{"formula": "rhombohedral ZrNbAl3Ga", "sg": "R3m", "xc": "HSE06", "compression modulus [GPa]": 136}
{"formula": "tetragonal Cd2SbI", "sg": "I-42d", "xc": "PET-MAD-S 1.6 (machine-learned potential)", "compression modulus [GPa]": 26}
{"formula": "cubic La4N3", "sg": "Pm-3m", "xc": "PET-MAD-S 1.6 (machine-learned potential)", "compression modulus [GPa]": 97}
{"formula": "tetragonal TaNi2Cu", "sg": "I-4m2", "xc": "SevenNet-l3i5 (machine-learned potential)", "compression modulus [GPa]": 192}
{"formula": "KCaP", "sg": "P4/nmm", "xc": "PET-MAD-S 1.6 (machine-learned potential)", "compression modulus [GPa]": 34}
{"formula": "trigonal TlCu3S2", "sg": "P-3m1", "xc": "PBEsol", "compression modulus [GPa]": 23}
{"formula": "tetragonal Ag2CuSbS4", "sg": "I-4", "xc": "PET-OMAD-S (machine-learned potential)", "compression modulus [GPa]": 64}
{"formula": "monoclinic PtTeI2", "sg": "P21/m", "xc": "rVV10", "compression modulus [GPa]": 20}
{"formula": "SrLiSb", "sg": "P-6m2", "xc": "optB88-vdW", "compression modulus [GPa]": 33}
{"formula": "cubic Cs2KRuH6", "sg": "Fm-3m", "xc": "MACE-MPA-0 (machine-learned potential)", "compression modulus [GPa]": 26}
{"formula": "Zr4NiCu3", "sg": "P4/mmm", "xc": "PBEsol", "compression modulus [GPa]": 136}
{"formula": "TaNb4W", "sg": "C2/m", "xc": "PET-MAD-S 1.6 (machine-learned potential)", "compression modulus [GPa]": 124}
{"formula": "rhombohedral Pb3CdSTe3", "sg": "R3m", "xc": "PET-MAD-S 1.6 (machine-learned potential)", "compression modulus [GPa]": 45}
{"formula": "rhombohedral YScIn2N4", "sg": "R-3m", "xc": "PBEsol", "compression modulus [GPa]": 184}
{"formula": "orthorhombic ScGa2AlN4", "sg": "Pmm2", "xc": "N12", "compression modulus [GPa]": 179}
{"formula": "hexagonal BaLaIn4", "sg": "P6/mmm", "xc": "MACE-MPA-0 (machine-learned potential)", "compression modulus [GPa]": 27}
{"formula": "ZrSiSe", "sg": "P4/nmm", "experiment": "bulk modulus 80 GPa (tetragonal P4/nmm, 298 K, Birch-Murnaghan fit, B0' = 16, high-pressure synchrotron XRD)", "xc": "r2SCAN", "compression modulus [GPa]": 74}
{"formula": "hexagonal TiMg2", "sg": "P6/mmm", "xc": "MACE-MPA-0 (machine-learned potential)", "compression modulus [GPa]": 68}
{"formula": "Na4H4TeS3", "sg": "P1", "xc": "r2SCAN", "compression modulus [GPa]": 22}
{"formula": "monoclinic GaBAl4N6", "sg": "Cm", "xc": "PBEsol", "compression modulus [GPa]": 216}
{"formula": "cubic TaMn4Rh", "sg": "F-43m", "xc": "PBEsol", "compression modulus [GPa]": 292}
{"formula": "rhombohedral Ba6MgZnO8", "sg": "R32", "xc": "PBEsol", "compression modulus [GPa]": 78}
{"formula": "LiZnAs", "sg": "F-43m", "case": "on the lattice of LiZnP", "xc": "PBEsol", "compression modulus [GPa]": 98}
{"formula": "InAlSe2", "sg": "C2/c", "xc": "SG4", "compression modulus [GPa]": 32}